DFT results

| crystal | space group | system | functional | remark | result |
|---|---|---|---|---|---|
| monoclinic Ga1 In1 O4 Zn1 | P2/m, No. 10 | pair made of a F interstitial and a W substitutional on In, Ga and Zn ordered in rows, charge +2, on the In site with 6 O at 2.17 to 2.23 Å, atom: O with 1 W at 1.75 Å, 1 Zn at 2.08 Å and 1 F at 2.24 Å, 1.8 Å from the defect | r²SCAN ΔSCF | such values missed their lab check | O 1s binding energy shift with respect to the corresponding site in the pristine bulk 1.22 eV; O 1s core-level shift with respect to the site-averaged pristine bulk value 0.98 eV; initial-state O 1s binding-energy shift with respect to the corresponding site in the pristine crystal 1.47 eV; core-hole screening component of the oxygen 1s XPS chemical shift vs. the same crystallographic site in the defect-free crystal -0.25 eV |
| amorphous In-Ga-Zn-O (In:Ga:Zn = 1:1:4) | - | O atom (neighbours Zn at 1.95 Å (which has 3 O), Zn at 1.95 Å (4 O), In at 2.17 Å (5 O), In at 2.29 Å (5 O); 3.07 Å from the defect) at an O vacancy holding one H (charge +1; as H on metal; the missing O was bonded to 4 Zn; nearest metals Zn at 1.9 Å, Zn at 2.1 Å, Zn at 2.4 Å, Zn at 2.8 Å and Zn at 2.9 Å) | HSE06 ΔSCF on r²SCAN geometries | not checked against measurements; a learned potential made the glass; without the cell's charged background, about 0.2 eV higher per unit of positive charge | ΔBE(O 1s) relative to the O mean in the defect-free film 0.78 eV |
| amorphous HfO2 between TaN(001) electrodes with 4.8 more O per nm² | - | O atom (bonded to 2 Ta at 2.16 to 2.23 Å and 2 Hf at 2.22 to 2.31 Å; 1.8 Å from the defect's centre; 1.9 Å into the amorphous HfO2 from the electrode's outer plane) at an O vacancy (2.0 Å into the amorphous HfO2 from the electrode's outer plane) in a stack | r²SCAN ΔSCF | atoms' shifts narrowly missed their lab check; one small model of the interface; the stack has a lower, rebuilt form; includes a wider rearrangement of the stack; atoms move off their sites; a lower structure may be missing; the shift's zero is unsure by a few tenths of an eV | O 1s XPS peak shift toward higher binding energy relative to the mean line of defect-free a-HfO2 at 3–5.5 Å from the metal -0.33 eV |
| TiN(001)/a-HfO2/TiN(001) stack | - | O atom (bonded to 3 Hf at 1.95 to 2.19 Å; 2.3 Å from the defect's centre; 3.9 Å into the amorphous HfO2 from the electrode's outer plane) at interstitial O (1.7 Å into the amorphous HfO2 from the electrode's outer plane) in a stack | r²SCAN ΔSCF | atoms' shifts narrowly missed their lab check; one small model of the interface; the stack has a lower, rebuilt form; includes a wider rearrangement of the stack; atoms move off their sites; the shift's zero is unsure by a few tenths of an eV | O 1s XPS peak shift toward higher binding energy relative to the mean line of defect-free a-HfO2 at 3–5.5 Å from the metal -0.68 eV |
| alpha-Al2O3 | - | N interstitial, charge -1, atom: O with 1 N at 1.50 Å and 2 Al at 1.81 to 1.88 Å, 1.5 Å from the defect | HSE06 ΔSCF on r²SCAN geometries | such values missed their lab check | O 1s binding energy shift with respect to the pristine bulk -0.75 eV |
| monoclinic ZrO2 | - | pair made of an O vacancy and a Ga substitutional on Zr, charge +1, on the O site with 3 Zr at 2.05 to 2.16 Å, atom: O with 1 Ga at 1.99 Å and 3 Zr at 2.14 to 2.49 Å, 2.0 Å from the defect | r²SCAN ΔSCF | such values missed their lab check | O 1s binding energy shift with respect to the corresponding site in the pristine bulk 0.37 eV; O 1s core-level shift with respect to the site-averaged pristine bulk value 0.60 eV; initial-state O 1s binding-energy shift with respect to the corresponding site in the pristine crystal 0.50 eV; core-hole screening component of the oxygen 1s XPS chemical shift vs. the same crystallographic site in the defect-free crystal -0.13 eV |
| bare Si(100) p(2×2) surface with tilted dimers | - | O atom (bonded to S, and to Si of the surface; one of 2 alike) of intact adsorbed SO2, adsorbed at a surface density of 0.85 × 10¹⁴ per cm² | r²SCAN ΔSCF on r²SCAN+rVV10 geometries | not checked against measurements | O 1s binding energy minus that of O bonded to S in gaseous SO2 -3.08 eV; ΔBE_initial(O 1s) vs. O bonded to S in SO2(g) -0.25 eV; screening contribution to the O 1s binding energy shift with respect to O bound to S in gaseous SO2 -2.83 eV |
| hydroxylated monoclinic HfO2(-111), with 2.3 terminal OH and 2.3 bridging OH per nm² | - | O atom (in H2HfO2; bonded to H and Hf, and to Hf of the surface) of the adsorbed product of the step O-H* + O-Hf(OH)3* → (O)2Hf(OH)2* + H2O (earlier: HfCl4 binds at O-H and loses Cl as HCl, then H2O replaces the grafted group's Cl with OH, releasing HCl (three times)), coverage 0.76 per nm² | r²SCAN ΔSCF on r²SCAN+rVV10 geometries | not checked against measurements; the product may have lower forms | O 1s core-level shift with respect to O bound to 2 H atoms in gaseous H2O -2.55 eV; initial-state part of BE(O 1s) − BE(1s of O bonded to 2 H in H2O gas) 0.70 eV; final-state relaxation contribution to the O 1s chemical shift from oxygen bonded to 2 hydrogen atoms in the free H2O molecule -3.25 eV |
| orthorhombic Hf0.5Zr0.5O2(100) slab supported on non-crystalline SiO2 | - | O atom (bonded to 1 Zr at 1.94 Å and 1 Hf at 1.94 Å with an angle of 117°; 0.4 Å into the orthorhombic Hf0.5Zr0.5O2 from the interface) in a stack | HSE06 ΔSCF | atoms' shifts narrowly missed their lab check; one small model of the interface; the alloy is an ordered stand-in | O 1s BE shift (vs. mean line inside orthorhombic Hf0.5Zr0.5O2) -0.77 eV |
| SiO2 on (11-20) 4H-SiC | - | O atom (bonded to 2 Si at 1.60 Å with an angle of 139°; 4.9 Å into the amorphous SiO2 from the interface) in a stack | PBEsol ΔSCF on HSE06 geometries | atoms' shifts narrowly missed their lab check; one small model of the interface | E_B − ⟨E_B⟩ for O 1s (average taken inside the amorphous SiO2) 0.19 eV; initial-state component of the oxygen 1s chemical shift from the mean peak position inside the amorphous SiO2 0.14 eV; final-state contribution to the O 1s core-level shift relative to the mean line inside the amorphous SiO2 0.05 eV |
| amorphous In-Zn oxide (In:Zn = 1:3) | - | O atom (neighbours In at 2.08 Å (which has 5 O), Zn at 2.12 Å (5 O), Zn at 2.15 Å (4 O), In at 2.21 Å (5 O); 2.87 Å from the defect) at an O vacancy (charge +2; the missing O was bonded to 2 In and 2 Zn; nearest metals In at 1.6 Å, Zn at 2.8 Å, In at 2.8 Å, Zn at 3.2 Å and Zn at 3.2 Å) | LAK ΔSCF on r²SCAN geometries | not checked against measurements; a learned potential made the glass; includes a lasting rearrangement of the glass; without the cell's charged background, about 0.2 eV higher per unit of positive charge | ΔBE(O 1s) relative to the O mean in the defect-free film 0.29 eV |
| a-In-Zn-O (cation ratio In:Zn = 1:1) | - | O atom (neighbours Zn at 1.91 Å (which has 4 O), In at 2.15 Å (5 O), In at 2.19 Å (6 O), In at 2.20 Å (6 O)), quenched sample no. 3, free of defects | LAK ΔSCF on r²SCAN geometries | not checked against measurements; a learned potential made the glass | ΔBE(O 1s) relative to the O mean in the defect-free film 0.23 eV |
| (101)-oriented α-cristobalite SiO2 with a single-silanol surface concentration of 4.9 × 10¹⁴ cm⁻² | - | O atom (bonded to O and Si of the surface) of reacted atomic O (turned into HO2 (with OH from the slab, on Si)), adsorbed at a surface density of 0.61 × 10¹⁴ per cm² | PBEsol ΔSCF on r²SCAN+rVV10 geometries | not checked against measurements; other products may be lower; less sure, as electrons probably drifted into a level that the hole pulls down | O 1s core-level shift with respect to O bound to 2 H atoms in gaseous H2O -0.63 eV |
| a-HfO2-coated a-InGaZnO4 | - | O atom (bonded to 1 Zn at 1.93 Å, 1 In at 2.08 Å and 1 Hf at 2.13 Å; 1.5 Å into the amorphous InGaZnO4 from the interface) in a stack | HSE06 ΔSCF | atoms' shifts narrowly missed their lab check; one small model of the interface | E_B − ⟨E_B⟩ for O 1s (average taken inside the amorphous InGaZnO4) -0.97 eV |
| a-HfO2-coated a-In3GaZn2O8 | - | O atom (bonded to 1 Ga at 1.90 Å, 1 In at 2.13 Å and 1 Hf at 2.17 Å; 3.6 Å from the defect's centre; 1.9 Å into the amorphous In3GaZn2O8 from the interface) at N on O's site with added H (charge +2; 1.6 Å into the amorphous In3GaZn2O8 from the interface) in a stack | HSE06 ΔSCF | atoms' shifts narrowly missed their lab check; one small model of the interface; includes a wider rearrangement of the stack; a lower structure may be missing | XPS binding-energy shift of O 1s from the same atom's defect-free value 0.05 eV |
| amorphous In-Ga-Zn-O (In:Ga:Zn = 1:2:1) | - | O atom (of a hydroxyl; neighbours In at 2.21 Å (which has 6 O), In at 2.25 Å (5 O); H at 0.977 Å; 0.98 Å from the defect) at interstitial H (charge +1; as a hydroxyl; nearest metals Ga at 2.4 Å, In at 2.6 Å, In at 2.7 Å, In at 2.9 Å and In at 3.0 Å) | LAK ΔSCF on r²SCAN geometries | a learned potential made the glass; without the cell's charged background, about 0.2 eV higher per unit of positive charge | ΔBE(O 1s) relative to the O mean in the defect-free film 0.92 eV |
| a-Al2O3-coated a-InGaZn4O7 | - | O atom (bonded to 2 Al at 1.81 to 1.92 Å and 2 Zn at 1.99 to 2.08 Å; 3.0 Å from the defect's centre; 0.2 Å into the amorphous Al2O3 from the interface) at C on O's site with added H (charge -1; 1.6 Å into the amorphous InGaZn4O7 from the interface) in a stack | r²SCAN ΔSCF on HSE06 geometries | atoms' shifts narrowly missed their lab check; one small model of the interface; a lower structure may be missing; includes this model's interface dipole | O 1s XPS peak shift toward higher binding energy from the average position inside the amorphous InGaZn4O7 before the defect is introduced -0.01 eV |
| a-HfO2-coated a-In2O3 | - | O atom (bonded to 3 In at 2.11 to 2.18 Å; 3.8 Å into the amorphous In2O3 from the interface) in a stack | PBEsol ΔSCF on HSE06 geometries | atoms' shifts narrowly missed their lab check; one small model of the interface | E_B − ⟨E_B⟩ for O 1s (average taken inside the amorphous In2O3) -0.25 eV; initial-state component of the oxygen 1s chemical shift from the mean peak position inside the amorphous In2O3 -0.15 eV; final-state contribution to the O 1s core-level shift relative to the mean line inside the amorphous In2O3 -0.10 eV |
| clean (110) surface of RuAl | - | O atom (in C5MoO5; bonded to C, and to Ru of the surface; one of 2 alike) of reacted Mo(CO)6 (split into C5MoO5 (on Al and Ru) and CO (on Al and Ru)), adsorbed at a surface density of 1.00 × 10¹⁴ per cm² | PBEsol ΔSCF on r²SCAN+rVV10 geometries | not checked against measurements; other products may be lower | core-level shift (CLS) of O 1s, after addition of the surface's pre-adsorption work function, with respect to O bound to C in the free hexacarbonylmolybdenum(0) molecule -4.04 eV |
| a-In-Zn-O (cation ratio In:Zn = 1:2) | - | O atom (of a hydroxyl; neighbours Zn at 2.05 Å (which has 4 O), Zn at 2.23 Å (4 O), In at 2.29 Å (6 O), Zn at 2.44 Å (5 O); H at 0.972 Å; 0.97 Å from the defect) at interstitial H (charge +1; as a hydroxyl; nearest metals Zn at 2.4 Å, Zn at 2.6 Å, Zn at 2.6 Å, In at 2.7 Å and Zn at 2.8 Å) | r²SCAN ΔSCF | a learned potential made the glass; without the cell's charged background, about 0.2 eV higher per unit of positive charge | ΔBE(O 1s) relative to the O mean in the defect-free film 2.11 eV |
| orthorhombic HfO2(100) slab supported on non-crystalline Al2O3 | - | O atom (bonded to 2 Al at 1.83 to 1.98 Å and 2 Hf at 2.12 to 2.25 Å; at the interface) in a stack | PBEsol ΔSCF on HSE06 geometries | atoms' shifts narrowly missed their lab check; one small model of the interface | O 1s BE shift (vs. mean line inside orthorhombic HfO2) 0.86 eV; initial-state part of the O 1s shift (relative to the mean line inside the orthorhombic HfO2) 0.36 eV; final-state (screening) part of the O 1s shift (relative to the mean line inside the orthorhombic HfO2) 0.50 eV |
| a-HfO2-coated a-InGaZn4O7 | - | O atom (bonded to 3 Hf at 1.94 to 2.21 Å; 3.2 Å from the defect's centre; 1.9 Å into the amorphous HfO2 from the interface) at an O vacancy with 2 N in place of 2 O beside it (charge +2; 0.8 Å into the amorphous InGaZn4O7 from the interface) in a stack | HSE06 ΔSCF | atoms' shifts narrowly missed their lab check; one small model of the interface; includes a wider rearrangement of the stack; atoms move off their sites | XPS binding-energy shift of O 1s from the same atom's defect-free value 0.88 eV |
| amorphous In-Ga-Zn-O (In:Ga:Zn = 3:1:2) | - | O atom (neighbours Ga at 1.88 Å (which has 4 O), Zn at 1.94 Å (4 O), Ga at 2.07 Å (5 O)), quenched sample no. 4, free of defects | r²SCAN ΔSCF | not checked against measurements; a learned potential made the glass | ΔBE(O 1s) relative to the O mean in the defect-free film -0.01 eV |
| a-In-Zn-O (cation ratio In:Zn = 2:1) | - | O atom (neighbours Zn at 1.93 Å (which has 4 O), Zn at 2.03 Å (4 O), Zn at 2.05 Å (4 O), In at 2.22 Å (6 O)), quenched sample no. 1, free of defects | LAK ΔSCF on r²SCAN geometries | not checked against measurements; a learned potential made the glass | ΔBE(O 1s) relative to the O mean in the defect-free film 0.03 eV |